First-principles data

Compound; Symmetry; Case; Functional; Remark; Result
pristine Cu(111); -; "F atom (bonded to C; one of 3 alike) of intact adsorbed CF3COOH, adsorbate coverage of 1.14 per nm²"; r²SCAN+rVV10; -; "bonded F–C distance 1.34 Å; height above the topmost non-hydrogen atom of the adsorbate-free surface 5.1 Å"
SiC; P63mc; Si knock-on, polytype 4H, site: one of the inequivalent positions, coordination: 4 C, cell: 192 atoms at 0 K, recoil: ≈3° off a bond axis and toward that neighbor, angle to closest bond direction: 3°, angle to c: 109°, impact parameter: 0.1 Å to C lying 1.9 Å ahead; r²SCAN molecular dynamics; -; "maximum PKA displacement at a recoil energy of 11.9 eV 0.79 Å; maximum PKA displacement at a recoil energy of 14.3 eV 0.86 Å; maximum PKA displacement at a recoil energy of 17.2 eV 0.94 Å; maximum PKA displacement at a recoil energy of 20.6 eV 1.03 Å; maximum PKA displacement at a recoil energy of 22.6 eV 1.09 Å; maximum PKA displacement at a recoil energy of 24.8 eV 1.15 Å"
InGaZnO4; P2/m; pair made of an oxygen vacancy and an aluminum dopant on a gallium site, ordered cation arrangement, at the O site with 1 Ga and 3 In nearest neighbours, mean distance 2.15 Å, net magnetization 1 μB in charge state +1 and 0 μB in charge state 0, metastable structure in charge state 0; HSE06; "one charge is never the lowest (negative U); the pair isn't bound at some charges"; "offset ΔQ of the potential energy curve minima for charge states +1 and 0 3.83 amu^½ Å; peak atomic displacement for the +1/0 charge-state pair 0.21 Å"
wurtzite AlN with Zn on 8.33% of the cation sites and Ti on 8.33% of the cation sites; -; (0001) film at -3% biaxial strain, one quasi-random Al40Zn4Ti4N48 cell; r²SCAN+rVV10; -; "average volume per cation 20.40 Å³; c-to-a ratio 1.672; average internal parameter u 0.3740; mean of the two in-plane normal stresses (positive in tension) -14.6 GPa"
a Se vacancy with added 2 F near the interface of amorphous HfO2 on monolayer WSe2; -; 1.6 Å into the monolayer WSe2 from interface 1; HISS; "one site in one model; shallow levels aren't counted"; "stable defect charge at EF = EV of 1L-WSe2 0.00 e; charge state with the lowest formation energy for EF at the CBM of ML WSe2 -2 e"
amorphous In-Zn oxide (In:Zn = 1:1); -; Zn atom (bonded to 5 O at 2.04 to 2.15 Å), defect-free, quenched sample 3; r²SCAN with semicore states; "such values missed their lab check; a learned potential made the glass"; C_Q (e²qQ/h) of ⁶⁷Zn 16.0 MHz
initially clean W(110) surface with F at a coverage of 1.2 × 10¹⁴ cm⁻²; -; recoil ejection of F from the surface, outermost F atom with 2 F-W bonds to the surface, recoil along the outward surface normal, 0.85 nm² cell, 0 K; r²SCAN molecular dynamics; not checked against measurements; outward E_kin of F after escape (estimate for 7.454 eV recoil) 2.31 eV
amorphous Si3N4 surface with 4.3 NH2 nm⁻² and 4.3 NH nm⁻²; -; reaction B2H6 → B2H6* (in which its B-H bond parts), 1.16 nm² surface unit cell, gas-phase pressure of 10 Pa; transition-state theory on HSE06-D3(BJ)//r²SCAN+rVV10; "r2SCAN+rVV10 missed its lab check on sticking probabilities; its edge-sharing tetrahedra may be unusually reactive; one patch of a glass that a learned potential made; the slab has a lower form"; "Arrhenius activation energy at 250 °C, relative to the adsorbed state 0.12 eV; lg(k/s⁻¹) for the reaction starting from the adsorbed state, 250 °C 10.5; log10(r_fwd / s⁻¹) per site at 250 °C, reverse reaction neglected 3.6"
Al(C2H5)F2 adsorbed on Al/Ni-terminated NiAl(110); -; -; detailed balance with unit sticking on rev-vdW-DF2; this method missed its lab check on binding energies; "log10 of the desorption rate constant in s⁻¹ at 200 °C -0.8; log10 of the desorption rate constant in s⁻¹ at 300 °C 2.5; log10 of the desorption rate constant in s⁻¹ at 400 °C 4.7"
amorphous In-Ga-Zn oxide (In:Ga:Zn = 1:3:2); -; Ga atom (bonded to 4 O at 1.81 to 1.87 Å), defect-free, quenched sample 7; HSE06 on r²SCAN geometries; "such values missed their lab check; a learned potential made the glass; the sign means little, as η is near 1"; ⁷¹Ga C_Q -14.4 MHz
As on Ga's site with added H near the interface of Al2O3 on As-terminated In0.5Ga0.5As(001); -; 8.3 Å into the In0.5Ga0.5As from interface 1, the upper As-terminated (001) face of In0.5Ga0.5As against Al2O3; r²SCAN; "one site in one model; the passivant doesn't stay bonded at the defect; not checked against measurements"; energy of reaction for passivation, with the atomic chemical potential fixed by H2 molecules and EF at the centre of the In0.5Ga0.5As band gap (negative if energy is released) 0.21 eV
wurtzite CoO(0001) with 5.7 bridging OH per nm² (a model of cobalt's native oxide); -; reaction HfCp(OMe)3 → Hf(C5H5)(OMe)2* + OMe* (HfCp(OMe)3 = (cyclopentadienyl)trimethoxohafnium), 1.40 nm² cell, gas at 10 Pa; transition-state theory on rev-vdW-DF2//r²SCAN+rVV10; "this method missed its lab check on sticking probabilities; includes a rearrangement of the surface; other bonds change too; the product can fall back, so it assumes a further step that takes 1 s; the saddle may be that of another motion; this method nearly closes the oxide's gap; with estimated vibrations"; "log10 of the net rate per site in s⁻¹ at 150 °C, ignoring competing reactions 0.0; log10 of the net rate per site in s⁻¹ at 250 °C, ignoring competing reactions -2.3; log10 of the net rate per site in s⁻¹ at 350 °C, ignoring competing reactions -5.0; log10 of the net rate per site in s⁻¹ at 450 °C, ignoring competing reactions -7.0"
interstitial O in amorphous In-Ga-Zn oxide (In:Ga:Zn = 5:1:6); -; at a site where it rests at charge 0 as a peroxide ion, with O bonded to Zn at 2.00 Å, In at 2.18 Å, and O bonded to Zn at 2.05 Å, In at 2.20 Å, In at 2.34 Å; r²SCAN; "a learned potential made the glass; not checked against measurements, and a related check on crystals missed; the RPA puts such levels lower in energy; one site in one model; includes a lasting rearrangement of the glass"; (2−/0) CTL below the CBM 0.73 eV
chromium interstitial embedded in the layer of an unsupported 2H-WS2 monolayer; -; -; HSE06; "the same atoms are lower as another defect; may be a broken-symmetry spin state; such sites, shapes and spins missed their lab check"; "μ_spin, net, at charge +1 1 μB; μ_spin, net, at charge 0 0.0 μB; μ_spin, net, at charge -1 1 μB"
gas-phase dissociation ZnH(NMe2) → ZnH + NMe2; -; -; ωB97M-V//ωB97X-D3(BJ); not checked against measurements; bond dissociation energy at 0 K 2.95 eV
amorphous HfO2 with 6.7 OH per nm²; -; "reaction Hf(NMe2)4 → HfC8H24N4(H)* (in which the surface's O-H bond parts, with what it took from the surface in brackets; Hf(NMe2)4 = tetrakis(dimethylamido)hafnium) at a full inhibitor layer of chlorotrimethylsilane (bound by SiMe3Cl + H* → SiC3H9* + HCl; 2.5 per nm²), less one molecule per cell,, 1.19 nm² cell"; r²SCAN+rVV10; "not checked against measurements; one patch of a glass that a learned potential made"; "transition-state energy relative to the separated reactants -0.87 eV; activation barrier relative to the adsorbed state 0.20 eV; shift of the transition-state energy by the inhibitor, inhibited less uninhibited surface, each at its best site 1.58 eV"
gas-phase reaction La(NEt2)3 → La(NEt2)2 + NEt2; -; -; a collision-limit estimate on ωB97M-V//PBE0-D3(BJ); not checked against measurements; "upper-limit estimate of log10(k∞ / s⁻¹) at T = 200 °C -17.8; upper-limit estimate of log10(k∞ / s⁻¹) at T = 300 °C -11.1; upper-limit estimate of log10(k∞ / s⁻¹) at T = 400 °C -6.4"
fluorite-type AuIn2; -; -; r²SCAN; not checked against measurements; "fraction of the Fermi surface area on open sheets 85 %; fraction of the total Fermi surface area in closed hole pockets 5 %; fraction of the total Fermi surface area in closed electron pockets 10 %"
W on the Al site at the (112)[1-10] symmetric tilt grain boundary in θ-CuAl2; -; 1 solute atom per 0.83 nm²; r²SCAN; "not checked against measurements; the fracture surfaces are metastable"; "solute-induced change in the work of separation per solute atom in the Rice-Wang model, solute staying where cleavage leaves it (negative = embrittling) 1.76 eV; Δ(2γ_int), solute left at its as-cleaved site 0.34 J/m2; surface segregation energy from a substitutional site in bulk CuAl2, solute left at its as-cleaved site (negative if bound) 1.11 eV"
conversion of adsorbed CH2C(O)NC and adsorbed oxygen into adsorbed CHC(O)NC and adsorbed OH on Ru(10-15); -; -; harmonic transition-state theory on optB88-vdW//rev-vdW-DF2; the same calculation in rev-vdW-DF2 missed its lab check on barriers; "log₁₀(k1/s⁻¹), forward step, per site with θ = 1 for each adsorbed reactant, T = 200 °C -2.7; log₁₀(k1/s⁻¹), forward step, per site with θ = 1 for each adsorbed reactant, T = 300 °C 0.1; log₁₀(k1/s⁻¹), forward step, per site with θ = 1 for each adsorbed reactant, T = 400 °C 2.0; log10 of the backward rate constant in site⁻¹ s⁻¹ at 300 °C and unit coverages 5.3"
GaN; -; boron dopant on a gallium site, direction-averaged, at a neutral defect density of 1e20 cm^-3; r²SCAN + T-matrix and Boltzmann transport; this method missed its lab check; "phonon thermal conductivity at 300 K with mean free paths limited to 20 nm by boundary scattering 17.2 W m⁻¹ K⁻¹; phonon thermal conductivity at 300 K with mean free paths limited to 100 nm by boundary scattering 40.7 W m⁻¹ K⁻¹; phonon thermal conductivity at 300 K with mean free paths limited to 1000 nm by boundary scattering 86.4 W m⁻¹ K⁻¹"
aqueous [Ce(HO2)(OH)(H2O)5]⁺ ion; -; "distorted dodecahedral, doublet, ligand bound by 1 O and 1 OH, protonated at coordinated O; ligand, in any protonation state: peroxide"; ωB97M-V/SMD//B3LYP-D4 with no outer waters; -; "HOMO eigenvalue -8.160 eV; lowest unoccupied MO energy (orbital may be spatially diffuse) 0.351 eV; continuum solvation free energy ΔG_solv -408.7 kJ mol⁻¹; dipole moment relative to the centre of mass 5.08 D"
H-covered Ge(001)-2×1, with its top layer of Si; -; "reaction H* + H* → H2(g) (recombinative desorption; both atoms leave one Si atom) with both atoms from the first of two neighbouring top atoms that aren't dimerised (SiH-H and SiH-H), 2.56 nm² simulation cell"; RPBE//r²SCAN+rVV10; not checked against measurements; "reaction energy including product desorption 1.34 eV; E_rxn, adsorbed final state, no desorption 1.41 eV; E_des of the gaseous product -0.07 eV"
thermal ALD of Al3Ta on Al-terminated Al3Ta(110) from TaCp(CO)4, then AlH3(N(CH3)3); -; doses: 10 Pa for 2 s then 100 Pa for 10 s, with 5 s purges; a mean-field microkinetic model on r²SCAN+rVV10//rev-vdW-DF2 (worse than guessing on published processes); "this model missed its lab check; the model has no sink for the precursor's carbon, so any that stays limits growth; saturation is unsure, as dense layers rebuild the surface; the cycles deposit an excess of the co-reactant's metal, with solid Al2O3 favoured; the co-reactant alone keeps depositing its own metal"; "net Al gain per ALD cycle at a substrate temperature of 300 °C 11000 atoms/nm²; net Ta gain per ALD cycle at a substrate temperature of 300 °C 0.00 atoms/nm²"
near-interface oxygen vacancy in a-Al2O3/a-In3GaZn2O8; -; 1.4 Å from interface 2 in a-Al2O3, coordinated by 3 Al; HSE06; "one site in one model; one charge is only metastable; a nearby site is lower; a lower state of another sort isn't counted; includes a wider rearrangement of the stack; a lower structure may be missing; this method missed its lab check; includes rebonding"; total mass-weighted displacement, +2/0 21.5 amu^½ Å
anosovite-type Ta3N5; -; molybdenum dopant on a tantalum site, site 8f (6 × N, mean bond length 2.09 Å); DD-RSH-CAM; -; PL FWHM (300 K, hole capture, initial charge 0) 0.53 eV
shorted PbTiO3-based FeCAP (P4mm phase, (001) orientation) with Pt(001) electrodes; -; 21 cation planes thick, ending in PbO, fcc Pt strained to fit the film, abrupt single-domain model; TASK on r²SCAN+rVV10 geometries; the same calculation in HSE06 missed its lab check; "conduction-band offset from the electrode Fermi level (P away from the interface) 1.55 eV; Φn (P pointing toward the interface) 1.11 eV; depth of the valence-band maximum below the electrode Fermi level (P away from the interface) 0.99 eV; p-type Schottky barrier with polarisation pointing towards the interface 1.43 eV"
wurtzite AlN with 16.7% Lu on the cation sublattice; -; (0001) layer, -2% biaxial strain, one quasi-random Al40Lu8N48 structure, lowest polarization-inversion path found with no constraint on the path, 48 formula units; LDA; not checked against measurements; polarization switching barrier 85.1 meV per formula unit
the reaction CHCCHCHC* → CCHCHC* + CH* on Si-terminated NbSi2(10-12); -; -; optB88-vdW//rev-vdW-DF2; "the same calculation in rev-vdW-DF2 missed its lab check; the saddle has no imaginary mode on a rigid slab; the barrier may be too low, as DFT didn't follow the whole path"; intrinsic activation energy of the surface step, from the adsorbed reactant 1.39 eV
Zn-substituted rutile TiO2 with interstitial hydrogen (8-f.u. supercell, 1 Zn_Ti, 2 H_i); -; lowest-energy ordering found, stress-free Cm structure, ideal rutile setting with a ≤ b, clamped single-domain response at 0 K; LDA; "the same calculation in r2SCAN+rVV10 missed its lab check; undoped rutile TiO2 comes out much too soft"; "smallest eigenvalue of the static dielectric tensor 46.6; middle eigenvalue of the static dielectric tensor 48.2; highest principal value of the static permittivity tensor 82.9"
HfC; Fm-3m; glide on (111) with slip vector 1/6[-1-12]; RPBE on r²SCAN geometries; not checked against measurements; γ-surface energy at the full slip vector, atoms relaxed only perpendicular to the slip plane 2695 mJ/m²
Y3Tl5; Cmcm; r²SCAN geometry, b < a < c setting; r²SCAN; -; average Fermi velocity 5.02 ×10⁵ m/s